Computed values

Co$_5$SrP$_3$ (Cmcm, #63) by DFT (r2SCAN) -> Sr-site V$_{zz}$ 1.89 ×10²¹ V/m², Sr quadrupolar asymmetry parameter η$_Q$ 0.60, absolute value of eQV_zz/h at the strontium nucleus 14.0 MHz, highest NQR transition frequency for Sr 2.26 MHz
coulsellite (AlMg$_3$CaNa$_3$F$_{14}$) by DFT (r2SCAN) -> Na-site V$_{zz}$ -1.97 ×10²¹ V/m², Na quadrupolar asymmetry parameter η$_Q$ 0.28, absolute value of eQV_zz/h at the sodium nucleus 4.96 MHz, highest NQR transition frequency for Na 2.51 MHz, Ca-site V$_{zz}$ -5.16 ×10²¹ V/m², Ca quadrupolar asymmetry parameter η$_Q$ 0.00
WCs$_2$S$_4$ (Pnma, #62) by r2SCAN+rVV10 -> W-site V$_{zz}$ -1.31 ×10²¹ V/m², W quadrupolar asymmetry parameter η$_Q$ 0.87
C$_{20}$H$_{18}$OS (P2$_1$, #4) by r2SCAN+rVV10 -> O-site V$_{zz}$ -16.4 ×10²¹ V/m², O quadrupolar asymmetry parameter η$_Q$ 0.15, absolute value of eQV_zz/h at the oxygen nucleus 10.2 MHz, highest NQR transition frequency for O 3.04 MHz, S-site V$_{zz}$ 15.6 ×10²¹ V/m², S quadrupolar asymmetry parameter η$_Q$ 0.38
AmCaSr$_2$O$_6$ (P2$_1$/c, #14) by DFT (r2SCAN) -> Sr-site V$_{zz}$ -4.91 ×10²¹ V/m², Sr quadrupolar asymmetry parameter η$_Q$ 0.51, absolute value of eQV_zz/h at the strontium nucleus 36.2 MHz, highest NQR transition frequency for Sr 5.90 MHz, Ca-site V$_{zz}$ -0.81 ×10²¹ V/m², Ca quadrupolar asymmetry parameter η$_Q$ 0.82
ZnRhMg$_4$ (I4/mcm, #140) by DFT (r2SCAN) -> Zn-site V$_{zz}$ -7.95 ×10²¹ V/m², Zn quadrupolar asymmetry parameter η$_Q$ 0.00, absolute value of eQV_zz/h at the zinc nucleus 23.5 MHz, highest NQR transition frequency for Zn 7.04 MHz
CrBeCs$_2$S$_4$ (Fddd, #70) by r2SCAN+rVV10 -> S-site V$_{zz}$ -4.31 ×10²¹ V/m², S quadrupolar asymmetry parameter η$_Q$ 0.61, absolute value of eQV_zz/h at the sulfur nucleus 7.23 MHz, highest NQR transition frequency for S 3.83 MHz
La2CuN2F2 (I4/mmm) by DFT (r2SCAN) -> F-site V$_{zz}$ 0.90 ×10²¹ V/m², F quadrupolar asymmetry parameter η$_Q$ 0.00